DFT results

| crystal | system | theory | remark | ΔE, separated reactants → adsorbed products [eV] | reaction energy including product desorption, relative to the separated reactants [eV] | energy cost of desorbing the volatile by-product [eV] |
|---|---|---|---|---|---|---|
| chlorinated monoclinic HfO2(-111), with 2.3 terminal Cl and 6.9 bridging Cl per nm² | reaction Cl* + MoF6 → F* + MoF5Cl, 1.31 nm² cell | r²SCAN+rVV10 | not checked against measurements; includes the strain of a crowded layer | -0.37 | 0.02 | 0.39 |